Computed values

Q: What does r²SCAN give for AlPt6La2Si (Pmmn)?
A: The spectral width of the indefinite-permittivity range is 0.00 eV and the average imaginary part of the interband relative permittivity (800–2500 nm) is 37.